DFT results

compound, space group, case, functional, remark, result
InGaS2, P-3m1, "sheet, 3 layers", r²SCAN+D3(BJ), -, cleavage energy Ecl 0.27 J/m2
Ag, -, "(0001) film, about 7 Å thick, with Cu for the outermost Ag", DFT-PBE, doubtful, density of electronic states g(E) within roughly 0.2 eV on either side of the Fermi level 0.342 states/eV per atom